r²SCAN predicts that the chlorine-yttrium pair (Cl_{O}–Y_{Zr}) in monoclinic zirconium dioxide (charge 0, on the O site with 3 Zr at 2.05 to 2.16 Å) (remark: such values missed their lab check) has an O 1s core-electron binding energy shift ΔCEBE referenced to defect-free bulk (initial-state model, mean of 2 atoms at a distance of 2.2 Å from the defect centre) of -0.19 eV, an O 1s binding energy shift relative to defect-free bulk in the initial-state approximation (single atom 2.3 Å from the defect centre) of -0.15 eV, an O 1s binding energy shift relative to defect-free bulk in the initial-state approximation (single atom 2.6 Å from the defect centre) of -0.30 eV, an O 1s binding energy shift relative to defect-free bulk in the initial-state approximation (single atom 3.0 Å from the defect centre) of -0.09 eV, an O 1s binding energy shift relative to defect-free bulk in the initial-state approximation (single atom 3.3 Å from the defect centre) of -0.16 eV and an O 1s binding energy shift relative to defect-free bulk in the initial-state approximation (single atom 3.4 Å from the defect centre) of -0.24 eV.

r2SCAN ΔSCF on HSE06 geometries predicts that a C atom (bonded to 1 C at 1.69 Å and 3 Si at 1.91 to 1.96 Å; bonded to the added C; 6.4 Å into the 4H-SiC from the interface at the Si face (0001) of 4H-SiC) at C on Si's site (charge 0; 5.8 Å into the 4H-SiC from the interface at the Si face (0001) of 4H-SiC) in a stack of SiO2 on the (0001) and (000-1) surfaces of 4H-SiC (remark: atoms' shifts narrowly missed their lab check; one small model of the interface) has a C 1s XPS chemical shift from the mean binding energy in the defect-free 4H-SiC interior of 0.62 eV.

r2SCAN+rVV10 gives a cluster of 2 bismuth atoms on an octahedrally coordinated (1T) SnS2 monolayer (unreacted with the surface) (remark: this method missed its lab check) a total energy difference, heaped or upright configuration minus flat-lying configuration of 0.11 eV.

a mean-field microkinetic model on rev-vdW-DF2 (worse than guessing on published processes) gives thermal molybdenum ALD on Mo(111) with allyl(cyclopentadienyl)molybdenum dicarbonyl followed by N2H4 (doses: 10 Pa for 2 s then 100 Pa for 10 s, with 5 s purges) (remark: this model missed its lab check; the precursor already loosens a ligand as it lands; the model has no sink for the precursor's carbon, so any that stays limits growth; saturation is unsure, as dense layers rebuild the surface; no growth of Mo, with solid MoC favoured; that may be false, as this functional puts deposition too far uphill) a net Mo atom uptake per ALD cycle at 400 °C of 0.00 atoms/nm².

transition-state theory on HSE06-D3(BJ)//r2SCAN+rVV10 with a CCSD(T) cluster correction gives the etch step (*O)Si(OH)3 + H2O(g) + H2O(g) → *OH + H2O(g) + Si(OH)4(g) (H2O breaking the last Si-O back bond, with a second H2O as the proton's relay; once the site has reacted with 2 H2O) on α-SiO2 (quartz) (10-10) with 7.6 vicinal Si–OH per nm² (1.31 nm² cell) (remark: r2SCAN+rVV10 missed its lab check on barriers; a higher saddle may lie on the way; other bonds change too; the products lie above the transition state) a log₁₀[k(25 °C)/s⁻¹] for reaction from the adsorbed complex of -17.6, a log₁₀[k(250 °C)/s⁻¹] for reaction from the adsorbed complex of -5.1 and a log₁₀[k(600 °C)/s⁻¹] for reaction from the adsorbed complex of 1.5.

HSE06 ΔSCF gives a Zn atom (bonded to 3 O at 1.98 to 2.23 Å and 1 Ga at 2.56 Å; 1.5 Å from the defect's centre; 6.5 Å into the amorphous InGa3Zn2O8 from the interface) at an O vacancy (charge 0; 6.5 Å into the amorphous InGa3Zn2O8 from the interface) in a stack of a-Al2O3/a-InGa3Zn2O8 stack (remark: atoms' shifts narrowly missed their lab check; one small model of the interface) a Zn 2p core-level shift (CLS) referenced to the same atom in the defect-free cell of -0.29 eV.

HSE06 on r2SCAN geometries predicts that C on As's site at the As core of the 90° Shockley partial in aluminum arsenide (AlAs) (F-43m) (Burgers vector 1/6⟨112⟩, line along ⟨110⟩, glide plane (111), core structure: glide set, with the double-period reconstruction, one defect per 16.1 Å of line) (remark: the same calculation in r2SCAN missed its lab check in Si; includes the potential of a charged line, which depends on the cell) has an E_b to the dislocation (q = -1, E_b > 0 attractive) of 0.98 eV.

RPBE//r2SCAN+rVV10 gives the reaction I* + H* → HI(g) (recombinative desorption) at the two atoms of one dimer (Ge-I and Ge-H) on otherwise clean Ge(001)-(2×1) surface (2.56 nm² cell) (remark: not checked against measurements) a reaction energy with products at infinite separation of 1.51 eV.

rev-vdW-DF2 predicts that an ordered monolayer of the sulfonic acid C4H10O3S (R-SO3H → RSO3* + ½ H2, R = butyl) on pristine (100) facet of Cu (5.26 molecules per nm², 2 per cell) (remark: this kind of calculation missed its lab check) has a monolayer height, measured from the uncoated surface's highest atom to the molecules' highest atom with H omitted of 7.4 angstrom.

r2SCAN+rVV10//rev-vdW-DF2 predicts that the reaction 2 Ni(acac)2(g) + 7 AlH3(N(CH3)3)(g) → Ni2Al3(s) + 4 AlH2(acac)(g) + 7 N(CH3)3(g) + 13/2 H2(g) (acac: acetylacetonate) (remark: this method missed its lab check, putting depositions too far uphill) has a reaction energy without zero-point or thermal corrections of -8.05 eV, a free energy change of the reaction at 200 °C, 1 bar of each gas of -13.76 eV, a free energy change of the reaction at 300 °C, 1 bar of each gas of -14.84 eV and a free energy change of the reaction at 400 °C, 1 bar of each gas of -15.94 eV.

ωB97X-D3(BJ) gives the gas-phase abstraction reaction of RhH(PF3)4 with NH2 to give Rh(PF3)4 and NH3 a r(Rh–H) of the reacting bond in the first reactant of 1.59 angstrom, a Mayer bond order of the reacting Rh-H bond in the first reactant of 0.77 and a q_Hirshfeld(Rh) in the first reactant of -0.02 e.

BEEF-vdW on rev-vdW-DF2 geometries predicts that an ordered monolayer of the carboxylic acid C19H38O2 (R-COOH → RCOO* + H*, R = octadecyl, H* on a surface anion) on rutile SnO2, clean (110) surface (2.33 molecules per nm², 1 per cell) (remark: this kind of calculation missed its lab check; sensitive to the slab's thickness; such changes were mostly too negative) has a surface-dipole contribution to the work function change on coating (vacuum-level step, no band bending) of -1.87 eV.

r²SCAN predicts that an O atom (bonded to 4 Zn; 3.15 Å from the defect) at interstitial H (charge +1; as a hydroxyl; nearest metals Ga at 2.3 Å, Zn at 2.6 Å, Zn at 2.6 Å, Ga at 3.1 Å and Zn at 3.1 Å) in amorphous Ga-Zn-O with Ga:Zn = 2:1 (remark: such values missed their lab check; a learned potential made the glass; the sign means little, as η is near 1) has a ¹⁷O QCC (C_Q) of 1.91 MHz and an EFG asymmetry parameter η of 0.97.

r2SCAN+rVV10 gives the reaction Zn-O + NH3 → Zn-NH2 + H-O of one molecule with one Zn-O bond in InGaZnO4 glass (at one 1.97 Å bond picked as typical, with the attacked Zn bonded to 5 O, and the leaving O to 1 Ga, 1 Zn and 1 In at angles of 99° and 126° to the bond, with the molecule beside it, before it reacts) (remark: a learned potential made the glass; other bonds change too) a net Bader charge of the zinc atom under attack of 1.30 e, a Bader charge of the leaving oxygen of -1.28 e, a net Bader charge on the reacting molecule's N of -1.45 e and a q_Bader(transferred H) of 0.51 e.

r2SCAN+rVV10 gives atomic N adsorbed on fluorinated α-Al2O3(0001), with 5.1 terminal F and 5.1 bridging F per nm² (coverage 0.73 per nm²) (remark: a bond of the surface opens) a net charge of the adsorbed species by Bader partitioning of -0.53 e, an adsorbate-induced shift of the vacuum level of 0.03 eV and a size of the Hirshfeld-partitioned spin moment on the adsorbed species of 0.79 μB.

BEEF-vdW on rev-vdW-DF2 geometries gives an ordered monolayer of the carboxylic acid C7H6O2 (R-COOH → RCOO* + H*, R = phenyl, H* on a surface anion) on clean β-Ga2O3(010) (4.37 molecules per nm², 3 per cell) (remark: not checked against measurements; the uncoated surface has a lower, rebuilt form) a SAM formation energy per molecule vs the unfunctionalized surface and gas-phase precursor (negative if exothermic) of -2.27 eV.

LAK on r2SCAN geometries gives a Ga atom (bonded to 4 O; 3.70 Å from the defect) at an O vacancy (charge +2; the missing O was bonded to 1 In, 1 Ga and 2 Zn; nearest metals In at 2.2 Å, Zn at 2.3 Å, Ga at 2.5 Å, Zn at 2.6 Å and In at 3.6 Å) in amorphous InGaZnO_x (In/Ga/Zn molar ratio 3/2/1) (remark: such values missed their lab check; a learned potential made the glass; includes a lasting rearrangement of the glass) a NQCC C_Q for Ga-71 of 3.7 MHz.

PBEsol gives the band of the symmetric C-H stretch of CH3 bonded to N (one mode per cell) at the reacting site after the step NMe2* → NMe* + CH3* (earlier: NMe2 is adsorbed alone) on pristine Ru(0001) slab (1.0 nm² cell) (remark: not checked against measurements; the product may have lower forms) an IR band intensity per simulation cell (electric field along the surface normal) of 11 km/mol.

HSE06 on r2SCAN geometries predicts that an In atom (with a share of the trapped electrons; neighbours O at 2.01, 2.16 and 2.19 Å; nearest metal In at 2.74 Å; 4.03 Å from the defect) at interstitial H (charge -1; as a hydroxyl; nearest metals In at 2.6 Å, In at 2.7 Å, In at 2.7 Å, In at 3.0 Å and In at 3.1 Å) in amorphous InGaZnO_x (In/Ga/Zn molar ratio 4/1/1) (remark: such values missed their lab check, which had only other elements; a learned potential made the glass; it may ionize in a larger cell; metals trap two of the electrons, and in HSE06 such forms are almost never as stable as charge +1) has a ¹¹⁵In C_Q of -467 MHz and an EFG asymmetry parameter η of 0.32.

PBEsol ΔSCF on r2SCAN+rVV10 geometries gives a Si atom (in H2Si2; bonded to H and Si, and to 4 Ta of the surface; one of 2 alike) of reacted Si2H6 (split into H2Si2 (on Ta) and 4 × H (on Ta)) on pristine tantalum (110) substrate (coverage 0.81 per nm²) (remark: not checked against measurements; other products may be lower) a vacuum-referenced Si 2p3/2 binding-energy shift (work function of the adsorbate-free surface added) vs. gas-phase Si2H6 (Si bonded to 3 H and Si) of -2.83 eV.

LAK on r2SCAN geometries predicts that an O atom (bonded to 2 Ga and 1 Zn; 2.54 Å from the defect) at interstitial H (charge -1; as H on metal; nearest metals Zn at 1.7 Å, Ga at 1.7 Å, Zn at 2.8 Å, Ga at 3.1 Å and Ga at 3.1 Å) in amorphous Ga-Zn-O with Ga:Zn = 5:1 (remark: such values missed their lab check; a learned potential made the glass; usually not the lowest form at this charge) has a ¹⁷O QCC (C_Q) of 5.05 MHz.

rev-vdW-DF2 predicts that the band of the antisymmetric Si-C stretch of CH3 bonded to Si (mixed with the rock of CH3 bonded to Si; 2 modes per cell) at the reacting site before the step SiMe3* → SiMe2* + Me* (earlier: SiMe3(NMe2) dissociates at its bond to NMe2) on pristine Al(111) slab (1.1 nm² cell) (remark: not checked against measurements) has an IR band intensity per simulation cell (electric field along the surface normal) of 1.2 km/mol.

RPBE//r2SCAN+rVV10 gives the removal of one surface atom as Ni(g) on nitrogen-modified NiSi(010) (initially bare, 0.9 adsorbed N/nm², Pnma indexing with b as the smallest lattice constant) (1.13 nm² cell) (remark: not checked against measurements; a rebuilt layer, which a real surface needn't reach; an upper bound; the starting surface has a lower form) a lowest-energy removal cost among the sites examined, any ligands taken off the surface of 5.41 eV.

r²SCAN predicts that vacancy-mediated magnesium diffusion in vanadium aluminum carbide (V2AlC) (P63/mmc) (on Al's site, paired with a vacancy of Al) (remark: not checked against measurements; activation energies built on it missed their lab check) has a barrier to migration parallel to the (001) plane of 0.92 eV and an energy of the highest solute–vacancy exchange transition state above the lowest-energy solute–vacancy pair of 0.88 eV.